FeCoPd2AsP (I2_12_12_1); OFR2; density of states within about 0.4 eV of the Fermi level 0.719 states/eV per atom
ZrNi4In (F-43m), substitutional Sn impurity at the In site (Sn_In), dopant: Sn, 12.5%; OFR2; density of states within about 0.4 eV of the Fermi level 0.847 states/eV per atom
Sc3Rh2Ag (P4/mmm); r2SCAN+SOC; density of states within about 0.4 eV of the Fermi level 0.573 states/eV per atom
Sc6AsSe5 (C2/m); GGA-PBEsol; density of states within about 0.4 eV of the Fermi level 0.531 states/eV per atom
Nb3Ru5B2 (P4/mbm); optB88-vdW; density of states within about 0.4 eV of the Fermi level 0.341 states/eV per atom
Co2Cu5 (R-3m), substitutional Ga impurity at the Co site (Ga_Co), dopant: Ga, 25%; GGA-PBEsol; density of states within about 0.4 eV of the Fermi level 0.529 states/eV per atom; spin polarisation near the Fermi level -36.07 %; net spin moment of the cell 4.393 μB; largest spin moment on one atom 1.653 μB
Zr8Ga4B3C (R-3m); HISS; density of states within about 0.4 eV of the Fermi level 0.387 states/eV per atom
ScRuNiSi2 (I-4m2); OFR2; density of states within about 0.4 eV of the Fermi level 0.473 states/eV per atom
Pd4PtAg3 (Pm); HSE; density of states within about 0.4 eV of the Fermi level 0.550 states/eV per atom
LaYOs4 (F-43m), substitutional Zr impurity at the Y site (Zr_Y), substitution level 1/4; HSE; density of states within about 0.4 eV of the Fermi level 0.705 states/eV per atom
Nb4AgSnC2 (P-6m2); v2-sregTM; density of states within about 0.4 eV of the Fermi level 0.542 states/eV per atom
InSb2AlAs4 (I-4); GGA-PBEsol; density of states within about 0.4 eV of the Fermi level 0.478 states/eV per atom
double perovskite Sr2IrCuO6, substitutional Mn impurity at the Cu site (Mn_Cu), substitution level 1/5; GGA-PBEsol (remark: not the ground state); density of states within about 0.4 eV of the Fermi level 0.508 states/eV per atom; spin polarisation near the Fermi level 0.90 %; net spin moment of the cell 19.24 μB; largest spin moment on one atom 2.691 μB
Hf2Zr2Ni3As8 (P-4m2), substitutional Pb impurity at the As site (Pb_As) (site 4 of 4), dopant: Pb, 6.25%; GGA-PBEsol; density of states within about 0.4 eV of the Fermi level 0.487 states/eV per atom
Ba2Pt3ZnSi4 (P-4m2); HSE; density of states within about 0.4 eV of the Fermi level 0.375 states/eV per atom
TiCoSn (P6_3/mmc); HSE; density of states within about 0.4 eV of the Fermi level 0.590 states/eV per atom
Ti8Al2C3N3 (P3m1); r2SCAN+D3(BJ)-ATM; density of states within about 0.4 eV of the Fermi level 0.404 states/eV per atom
Ta2Nb4Al7 (R-3m); MVS; density of states within about 0.4 eV of the Fermi level 0.563 states/eV per atom
HfZr4C5 (I4/mmm); GGA-PBEsol; density of states within about 0.4 eV of the Fermi level 0.144 states/eV per atom
Sc6Rh5Ge (Immm), neutral Rh monovacancy (V_Rh) (site 1 of 3), 24-atom simulation cell; HSE; density of states within about 0.4 eV of the Fermi level 0.377 states/eV per atom
SrZn2 (P6_3/mmc); HSE12; density of states within about 0.4 eV of the Fermi level 0.397 states/eV per atom
W2C (P-31m); DFT-LDA; density of states within about 0.4 eV of the Fermi level 0.556 states/eV per atom
Nb2W3Mo2 (R-3m); HISS; density of states within about 0.4 eV of the Fermi level 0.349 states/eV per atom
La2RhBi4 (P-4m2), substitutional Si impurity at the Bi site (Si_Bi) (site 2 of 3), substitution level 1/16; HSE; density of states within about 0.4 eV of the Fermi level 0.525 states/eV per atom